Calculated properties

formula  space group  case  theory  remark  common logarithm of the equilibrium pair formation constant at 100 °C (pairs over the product of unbound solutes, each normalised per host atom, at infinite dilution)  common logarithm of the equilibrium pair formation constant at 400 °C (pairs over the product of unbound solutes, each normalised per host atom, at infinite dilution)
Mo  Im-3m  N-N pair (interstitial N), supercell size: 108 sites  RPBE on rescaled r2SCAN geometries  not checked against measurements; the interaction reaches far, so further shells and periodic images may matter; only an order of magnitude, with no vibrational entropy  4.5  2.8
Ru  P63/mmc  Cu-S pair (Cu on Ru's site and S on Ru's site), 96-site supercell  r2SCAN meta-GGA  not checked against measurements; only an order of magnitude, with no vibrational entropy  5.6  3.4